Calculated properties

| crystal | space group | theory | result | lab value |
|---|---|---|---|---|
| Cs2KLa3Te3Se3 | No. 1 | DFT-r2SCAN | ρ 4.759 g/cm³; mean nearest-neighbor separation 3.224 angstrom; a-axis length 7.988 angstrom; cell length b 7.993 angstrom; lattice parameter c 8.829 angstrom; mean nearest-neighbour (NN) distance of tellurium for a coordination number of 3 3.265 angstrom | - |
| Mg2NiZn3 | No. 166 | DFT-r2SCAN | ρ 5.619 g/cm³; mean nearest-neighbor separation 2.642 angstrom; a-axis length 5.027 angstrom; lattice parameter c 12.29 angstrom; average nearest-neighbor distance at the 6-coordinate Zn site 2.512 angstrom | - |
| Au3In | No. 139 | DFT-r2SCAN | ρ 15.94 g/cm³; mean nearest-neighbor separation 2.919 angstrom; a-axis length 4.250 angstrom; lattice parameter c 16.28 angstrom; average nearest-neighbor distance at the 12-coordinate Au site 2.963 angstrom | - |
| Mg2Zn2TeS3 | Cm | DFT-r2SCAN | ρ 3.587 g/cm³; mean nearest-neighbor separation 2.412 angstrom; a-axis length 13.52 angstrom; cell length b 4.020 angstrom; lattice parameter c 6.985 angstrom; interaxial angle β in the conventional cell 100.5 degrees | - |
| NaAgF2 | No. 166 | DFT-r2SCAN | ρ 4.687 g/cm³; mean nearest-neighbor separation 2.098 angstrom; a-axis length 3.241 angstrom; lattice parameter c 19.73 angstrom; average nearest-neighbor distance at the 6-coordinate Na site 2.245 angstrom | - |
| ScCu4Ga | No. 216 | DFT-r2SCAN | ρ 7.522 g/cm³; mean nearest-neighbor separation 2.570 angstrom; a-axis length 6.880 angstrom; average nearest-neighbor distance at the 16-coordinate Ga site 2.884 angstrom | - |
| RbHgInF6 | P312 | DFT-HSE06 | ρ 4.712 g/cm³; mean nearest-neighbor separation 2.200 angstrom; a-axis length 5.974 angstrom; lattice parameter c 5.871 angstrom; average nearest-neighbor distance at the 6-coordinate In site 2.087 angstrom | - |
| Mn6SiGe2 | P-62m | DFT-PBEsol | ρ 7.195 g/cm³; mean nearest-neighbor separation 2.398 angstrom; a-axis length 6.361 angstrom; lattice parameter c 3.313 angstrom; average distance from the Mn site to its first coordination shell 2.672 angstrom | - |
| cupric oxide | No. 216 | DFT-PBEsol | ρ 5.984 g/cm³; mean nearest-neighbor separation 1.928 angstrom; a-axis length 4.453 angstrom; average nearest-neighbor distance at the 4-coordinate Cu site 1.928 angstrom | CuO (tenorite, C2/c): density = 6.5 g/cm³ (mineral specific gravity) |
| Pb4SSe2Te | No. 115 | DFT-PBEsol | ρ 6.011 g/cm³; mean nearest-neighbor separation 2.918 angstrom; a-axis length 4.882 angstrom; lattice parameter c 13.29 angstrom; average nearest-neighbor distance at the 4-coordinate Pb site 2.956 angstrom | - |
| ScTi4Cu | No. 123 | DFT-r2SCAN | ρ 4.754 g/cm³; mean nearest-neighbor separation 2.763 angstrom; a-axis length 2.896 angstrom; lattice parameter c 12.49 angstrom; average distance from the Ti site to its first coordination shell 2.922 angstrom | - |
| Ge3C | No. 164 | DFT-PBEsol | ρ 5.614 g/cm³; mean nearest-neighbor separation 2.118 angstrom; a-axis length 3.585 angstrom; lattice parameter c 12.22 angstrom; average distance from the Ge site to its first coordination shell 2.238 angstrom | - |
| NbRu3 | P63/mmc | DFT-r2SCAN | ρ 11.32 g/cm³; mean nearest-neighbor separation 2.701 angstrom; a-axis length 5.551 angstrom; lattice parameter c 4.353 angstrom; average nearest-neighbor distance at the 12-coordinate Nb site 2.741 angstrom | - |
| Li2AgGa3O6 | No. 12 | DFT-PBEsol | ρ 5.236 g/cm³; mean nearest-neighbor separation 1.912 angstrom; a-axis length 5.186 angstrom; cell length b 8.979 angstrom; lattice parameter c 6.091 angstrom; interaxial angle β in the conventional cell 107.3 degrees | - |
| ScAl3N4 | No. 6 | DFT-r2SCAN | ρ 3.333 g/cm³; mean nearest-neighbor separation 1.902 angstrom; a-axis length 5.044 angstrom; cell length b 3.202 angstrom; lattice parameter c 5.611 angstrom; interaxial angle β in the conventional cell 90.34 degrees | - |
| Hf4Si2CN | No. 164 | DFT-r2SCAN | ρ 10.94 g/cm³; mean nearest-neighbor separation 2.389 angstrom; a-axis length 3.238 angstrom; lattice parameter c 13.30 angstrom; average nearest-neighbor distance at the 3-coordinate Hf site 2.261 angstrom | - |